DFT results

formula & space group & system & functional & remark & surface energy per unit area [J/m^2] \\
\hline
CoCu8 & I4/mmm & (110) surface, 10.6 Å film & DFT-LDA & doubtful: it includes the strain energy of another functional's geometry & 2.31 \\